DFT results

r2SCAN run on Ni3HfB2 (P6/mmm) finished: maximum local magnetic moment = 0.24 μ_B, saturation magnetisation μ_0M_s = 0.21 T, magnitude of the spin polarisation P at the Fermi energy = 19 %, energy advantage of parallel spin alignment over the best alternative arrangement = 10 meV per magnetic atom